First-principles data

1. reaction Ir(EtCp)(CO)2* → Ir(cyclo[C(CHCH3)CHCHCHCH])(CO)2* + H* on Ir(111) precovered with 5.6 CO per nm², 1.61 nm² cell: harmonic transition-state theory on optB88-vdW//rev-vdW-DF2 (remark: the same calculation in rev-vdW-DF2 missed its lab check on clean surfaces' barriers; may be too fast, as any rise to the separated fragments isn't counted) base-10 logarithm of the forward reaction rate constant in s⁻¹ at 200 °C 5.6, base-10 logarithm of the forward reaction rate constant in s⁻¹ at 300 °C 6.8, base-10 logarithm of the forward reaction rate constant in s⁻¹ at 400 °C 7.6